Computed values

bare Cu(111), ordered monolayer of the carboxylic acid C19H38O2 (R-COOH → RCOO* + ½ H2, R = octadecyl), 3.64 molecules per nm², 1 per cell; optB88-vdW on rev-vdW-DF2 geometries (remark: this kind of calculation missed its lab check; such changes were mostly too negative; noisy by about 0.05 eV); change in work function on coating -0.81 eV
amorphous InGaZnO4, O atom (of a hydroxyl; neighbours Ga at 2.00 Å (which has 5 O), In at 2.28 Å (5 O); H at 0.982 Å; 0.98 Å from the defect) at interstitial H (charge +1; as a hydroxyl; nearest metals Ga at 2.4 Å, In at 2.6 Å, Ga at 2.8 Å, Ga at 2.9 Å and Zn at 3.0 Å); HSE06 on r2SCAN geometries (remark: such values missed their lab check; a learned potential made the glass; includes a lasting rearrangement of the glass); quadrupole coupling C_Q of ¹⁷O 6.78 MHz; field-gradient asymmetry η 0.70
bare Ru(0001), reaction Ru(dmpd)2 → C14H21Ru* + H* (by C-H scission; Ru(dmpd)2 = bis(2,4-dimethylpentadienyl)ruthenium) at a full inhibitor layer of acetic acid (bound by AcOH → C2H3O2* + ½ H2; 7.6 per nm²), less one molecule per cell,, 1.57 nm² cell, gas at 10 Pa; transition-state theory on r2SCAN+rVV10 (remark: not checked against measurements; a product has no bond to the surface, and might desorb; with estimated vibrations); log10 of the reverse rate constant in s⁻¹ (250 °C) 2.3
wurtzite BeO [P63mc], Si incorporated on the Be sublattice (Si(Be)), isotropic average, with 1e20 neutral defects per cm³; PBEsol (partly with r2SCAN force constants) + T-matrix and Boltzmann transport (remark: the same calculation in r2SCAN missed its lab check; rough, as a distortion around the defect is nearly unstable); lattice thermal conductivity at 200 K 138 W/(m K); lattice thermal conductivity at 400 K 109 W/(m K); lattice thermal conductivity at 600 K 83.9 W/(m K)
SiOCH, modeled as methylated amorphous SiO2 with 2.8 Si-CH3 and 1.4 OH per nm², reaction Ru(tmm)(CO)3 → Ru(tmm)(CO)2* + CO (Ru(tmm)(CO)3 = tricarbonyl(trimethylenemethane)ruthenium) at a full inhibitor layer of methanesulfonic acid (bound by MeSO3H + OH* → CH3SO3* + H2O; 0.7 per nm²), lateral cell area: 1.45 nm²; r2SCAN+rVV10 (remark: not checked against measurements; one patch of a glass that a learned potential made; the slab may have a lower form); transition-state energy (relative to the separated reactants) 1.35 eV; activation barrier (from the adsorbed state) 1.82 eV; shift of the transition-state energy by the inhibitor (inhibited less uninhibited surface, each at its best site) 0.15 eV; reaction energy (from the separated reactants to the adsorbed products) 1.16 eV; reaction energy (from the separated reactants to the separated products) 1.38 eV
β-Si3N4 [P63/m], Cr incorporated on the Si sublattice (Cr(Si)), charge +1, spin 1/2, about Cs symmetry, nucleus: Si with 4 N at 1.72 to 1.76 Å, 3.04 Å from the atom with the most spin, mean of 3 alike; DD-PBE0 on HSE06 geometries; net spin on the atom (in its Voronoi cell) 0.006 electrons
α-Al2O3 [R-3c], Cu on Al's site, with the pure elements as reservoirs; r2SCAN with HSE06 band edges (remark: not checked against measurements); formation energy with Fermi level in mid gap 6.31 eV; most stable charge with Fermi level in mid gap -1 e
CO adsorbed on a free monolayer of h-BN, coverage 0.74 per nm², intact; rev-vdW-DF2//r2SCAN+rVV10 (remark: not checked against measurements); adsorption energy (negative if bound) -0.11 eV